First-principles data

According to r2SCAN+U+rVV10, KYVBr6 (P-31c) has a magnetic moment of 0.3 μB/atom. According to r²SCAN, Ca10Sn6F (I-42m) has a magnetic moment of 0.0 μB/atom. According to r2SCAN+rVV10, Ba8Au2O (C2/m) has a magnetic moment of 0.2 μB/atom. According to r²SCAN, Co3Ni (Cmmm) has a magnetic moment of 1.6 μB/atom. At the r2SCAN+U level, KNpO2(CO3) (P63/mmc) shows a magnetic moment of 0.0 μB/atom. According to r2SCAN+U+rVV10, francisite-type BiCu3O2(SeO3)2I has a magnetic moment of 0.2 μB/atom. At the r²SCAN level, Mn4Co3Pt (Pmmm) shows a magnetic moment of 2.1 μB/atom. According to r2SCAN+U, ferroaxinite (Ca2FeAl2HSi4BO16) has a magnetic moment of 0.1 μB/atom. At the r2SCAN+U+rVV10 level, Rb2CrCl3F (Immm) shows a magnetic moment of 0.0 μB/atom. According to r²SCAN, Sr2Ca3Mg3 (Immm) has a magnetic moment of 0.1 μB/atom. According to r²SCAN, ZrTiCo2Sb2 (Pm) has a magnetic moment of 0.0 μB/atom. According to r2SCAN+rVV10, AmS2Cl2 (C2/m) has a magnetic moment of 0.0 μB/atom. According to r²SCAN, Sc14ZrTi (Amm2) has a magnetic moment of 0.5 μB/atom. According to r2SCAN+U, Ag2Ni2O5 (Fmmm) has a magnetic moment of 0.0 μB/atom. At the r²SCAN level, FeNiCu2 (P4mm) shows a magnetic moment of 0.9 μB/atom. According to r2SCAN+U, Na2CeCo3F12 (R-3m) has a magnetic moment of 0.2 μB/atom.